First-principles data

At the DFT (r2SCAN) level, substitutional Al complexed with an interstitial O atom (Al(Si)–O(i)) in diamond cubic Si [Fd-3m] (charge +1, C2v symmetry, atom: the defect's O, with 1 Al and 2 Si as neighbours) shows an on-site force constant along the stiffest axis (all other atoms fixed) of 18.3 eV/Å², an on-site force constant along the intermediate principal axis (all other atoms fixed) of 13.2 eV/Å² and a self-force constant along the softest principal axis with the rest of the lattice frozen of 3.65 eV/Å².
At the DFT (r2SCAN) level, Ga-site Si (SiGa) in InGaZnO4 [P2/m] (Ga and Zn ordered in rows, charge +1, Cs symmetry, atom: the defect's Si, with 4 O as neighbours) shows an on-site force constant along the stiffest axis (all other atoms fixed) of 44.1 eV/Å², an on-site force constant along the intermediate principal axis (all other atoms fixed) of 41.6 eV/Å² and a self-force constant along the softest principal axis with the rest of the lattice frozen of 28.9 eV/Å².
According to DFT (r2SCAN), Si-site P complexed with an interstitial H atom (P(Si)–H(i)) in α-quartz SiO2 (charge 0, C1 symmetry, atom: the defect's H, with 1 P as neighbours) has an on-site force constant along the stiffest axis (all other atoms fixed) of 21.5 eV/Å², an on-site force constant along the intermediate principal axis (all other atoms fixed) of 7.24 eV/Å², a self-force constant along the softest principal axis with the rest of the lattice frozen of 5.35 eV/Å² and a H − D isotopic difference in harmonic zero-point vibrational energy (ZPVE) of 89 meV.
At the DFT (r2SCAN) level, the C self-interstitial complexed with the C self-interstitial (C(i)–C(i)) in 4H-SiC (4H polytype, charge 0, Cs symmetry, atom: the other of the defect's two C, with 2 C and 2 Si as neighbours) shows an on-site force constant along the stiffest axis (all other atoms fixed) of 63.6 eV/Å², an on-site force constant along the intermediate principal axis (all other atoms fixed) of 53.8 eV/Å² and a self-force constant along the softest principal axis with the rest of the lattice frozen of 10.6 eV/Å².
According to DFT (r2SCAN), Zr-site Ca complexed with an interstitial H atom (Ca(Zr)–H(i)) in monoclinic ZrO2 (charge -1, C1 symmetry, atom: the defect's H, with 1 O, 1 Ca and 1 Zr as neighbours) has an on-site force constant along the stiffest axis (all other atoms fixed) of 36.0 eV/Å², an on-site force constant along the intermediate principal axis (all other atoms fixed) of 5.29 eV/Å², a self-force constant along the softest principal axis with the rest of the lattice frozen of 2.02 eV/Å² and a H − D isotopic difference in harmonic zero-point vibrational energy (ZPVE) of 89 meV.
According to DFT (r2SCAN), an interstitial O atom complexed with an interstitial O atom (O(i)–O(i)) in β-Si3N4 [P63/m] (charge 0, C1 symmetry, atom: the defect's N, with 1 N and 1 Si as neighbours) (remark: further local modes may be missing) has an on-site force constant along the stiffest axis (all other atoms fixed) of 78.0 eV/Å², an on-site force constant along the intermediate principal axis (all other atoms fixed) of 19.6 eV/Å² and a self-force constant along the softest principal axis with the rest of the lattice frozen of 10.3 eV/Å².
According to DFT (r2SCAN), C on N's site next to interstitial H in Si2N2O [Cmc21] (charge 0, C1 symmetry, atom: the defect's H, with 1 C as neighbours) has an on-site force constant along the stiffest axis (all other atoms fixed) of 30.6 eV/Å², an on-site force constant along the intermediate principal axis (all other atoms fixed) of 3.78 eV/Å², a self-force constant along the softest principal axis with the rest of the lattice frozen of 3.50 eV/Å² and a H − D isotopic difference in harmonic zero-point vibrational energy (ZPVE) of 86 meV.
At the DFT (r2SCAN) level, an interstitial H atom complexed with the O self-interstitial (H(i)–O(i)) in HfZrO4 [Pc] (polar orthorhombic phase, Hf and Zr in alternate (001) planes, charge -3, C1 symmetry, atom: the defect's H, with 2 Zr, 1 Hf and 5 O as neighbours) shows an on-site force constant along the stiffest axis (all other atoms fixed) of 9.87 eV/Å², an on-site force constant along the intermediate principal axis (all other atoms fixed) of 5.51 eV/Å², a self-force constant along the softest principal axis with the rest of the lattice frozen of 3.44 eV/Å² and a H − D isotopic difference in harmonic zero-point vibrational energy (ZPVE) of 68 meV.
At the DFT (r2SCAN) level, Al-site Si complexed with an interstitial H atom (Si(Al)–H(i)) in alpha-Al2O3 [R-3c] (charge -1, C3 symmetry, atom: the defect's Si, with 1 H and 3 O as neighbours) shows an on-site force constant along the stiffest axis (all other atoms fixed) of 33.5 eV/Å², an on-site force constant along the intermediate principal axis (all other atoms fixed) of 20.6 eV/Å² and a self-force constant along the softest principal axis with the rest of the lattice frozen of 20.5 eV/Å².
According to DFT (r2SCAN), an interstitial B atom (B(i)) in cubic diamond (C) (charge +1, Cs but nearly C2v symmetry, atom: the defect's B, with 3 C as neighbours) (remark: the structure may be metastable in r2SCAN) has an on-site force constant along the stiffest axis (all other atoms fixed) of 79.6 eV/Å², an on-site force constant along the intermediate principal axis (all other atoms fixed) of 51.3 eV/Å² and a self-force constant along the softest principal axis with the rest of the lattice frozen of 10.7 eV/Å².
At the DFT (r2SCAN) level, Hf-site Si complexed with Hf-site Si (SiHf–SiHf) in ferroelectric orthorhombic HfO2 (charge 0, C1 symmetry, atom: the defect's Si with the shorter distance to its nearest O, with 5 O as neighbours) shows an on-site force constant along the stiffest axis (all other atoms fixed) of 32.3 eV/Å², an on-site force constant along the intermediate principal axis (all other atoms fixed) of 26.2 eV/Å² and a self-force constant along the softest principal axis with the rest of the lattice frozen of 16.1 eV/Å².
According to DFT (r2SCAN), C on O's site next to a vacancy of O in beta-Ga2O3 [C2/m] (charge -2, at a 4-fold site of O and a 3-fold site of O, C1 symmetry, atom: the defect's C, with 4 Ga as neighbours) has an on-site force constant along the stiffest axis (all other atoms fixed) of 35.4 eV/Å², an on-site force constant along the intermediate principal axis (all other atoms fixed) of 20.5 eV/Å² and a self-force constant along the softest principal axis with the rest of the lattice frozen of 18.4 eV/Å².
At the DFT (r2SCAN) level, an interstitial F atom (F(i)) in α-GaN (charge +1, C1 symmetry, atom: the defect's F, with 1 N and 1 Ga as neighbours) shows an on-site force constant along the stiffest axis (all other atoms fixed) of 27.5 eV/Å², an on-site force constant along the intermediate principal axis (all other atoms fixed) of 4.68 eV/Å² and a self-force constant along the softest principal axis with the rest of the lattice frozen of 0.74 eV/Å².
According to DFT (r2SCAN), In-site B (BIn) in zinc blende InP (charge 0, Td symmetry, atom: the defect's B, with 4 P as neighbours) has an on-site force constant along the stiffest axis (all other atoms fixed) of 8.45 eV/Å², an on-site force constant along the intermediate principal axis (all other atoms fixed) of 8.44 eV/Å² and a self-force constant along the softest principal axis with the rest of the lattice frozen of 8.42 eV/Å².
At the DFT (r2SCAN) level, Al-site Ti complexed with an interstitial H atom (Ti(Al)–H(i)) in 2H-AlN (charge 0, Cs symmetry, atom: the defect's H, with 1 Ti and 2 Al as neighbours) shows an on-site force constant along the stiffest axis (all other atoms fixed) of 12.2 eV/Å², an on-site force constant along the intermediate principal axis (all other atoms fixed) of 7.64 eV/Å², a self-force constant along the softest principal axis with the rest of the lattice frozen of 5.63 eV/Å² and a H − D isotopic difference in harmonic zero-point vibrational energy (ZPVE) of 81 meV.
At the DFT (r2SCAN) level, a vacancy of B next to interstitial H in h-BN [P63/mmc] (at the measured lattice, charge -1, C2v symmetry, atom: the defect's H, with 1 N as neighbours) shows an on-site force constant along the stiffest axis (all other atoms fixed) of 36.7 eV/Å², an on-site force constant along the intermediate principal axis (all other atoms fixed) of 5.35 eV/Å², a self-force constant along the softest principal axis with the rest of the lattice frozen of 2.87 eV/Å² and a H − D isotopic difference in harmonic zero-point vibrational energy (ZPVE) of 92 meV.